Computed values

clean Si(100) (p(2×2), buckled dimers), one impact of a neutral 25 eV F atom, normal incidence, aimed 0.1 Å from the topmost Si atom, impact parameters 0.10 Å to top-layer Si and 1.82 Å to Si lying 1.4 Å below the top, slab temperature 0 K; r2SCAN molecular dynamics (remark: the pseudopotentials make the closest collision's repulsion too low; the slab is thin for this impact; one trajectory, not a mean); F projectile depth at deepest penetration (from the topmost host atom, positive downward) -0.91 angstrom